Computed values

Calculations on ordered GaAs0.5Sb0.5 (#25) with GGA-PBEsol yield a polycrystalline shear modulus in the Voigt-Reuss-Hill approximation of 35.42 GPa, a Young's modulus (Voigt–Reuss–Hill average) of 88.49 GPa, a νH of 0.249, a calculated Vickers hardness (empirical relation) of 5.348 GPa, a speed of sound (longitudinal, polycrystalline) of 4.405 km/s and a polycrystalline transverse sound velocity of 2.546 km/s.
Calculations on LaCoH6 (#166) with PET-OMat-S (machine-learned potential) yield a single-crystal elastic constant C44 of 35.81 GPa, a νH of 0.234, a speed of sound (longitudinal, polycrystalline) of 5.019 km/s, a polycrystalline transverse sound velocity of 2.957 km/s and a Debye temperature ΘD from the average sound velocity of 479.5 K.